Computed values

Formula & Symmetry & Case & Theory & ΔE$_f$ of the defect at midgap under optimal growth conditions for its formation [eV] \\
\hline
Y$_3$InO$_5$S & No. 160 & nitrogen incorporated on the oxygen sublattice & the study of a defect (r2SCAN, against HSE06's band edges) & 3.12 \\
In7AsP6 & Cmc21 & interstitial H & the study of a defect (r2SCAN+rVV10, against HSE06's band edges) & 1.71 \\